a-InGaZnO4 (6.9 OH/nm²), O atom (in HMgO; bonded to H and Mg, and to Zn of the surface) of the adsorbed product of the step O-Mg(C5H5)* + H2O → O-Mg(OH)* + CpH (earlier: MgCp2 binds at O-H and loses Cp as CpH), coverage 0.86 per nm²
functional: PBEsol ΔSCF on r2SCAN+rVV10 geometries
remark: not checked against measurements; one small patch, and a learned potential made the glass; the surface is metastable, as it has a lower form; the product may have lower forms
ΔBE(O 1s) vs. gas-phase H2O (reference O bonded to 2 H): -3.80 eV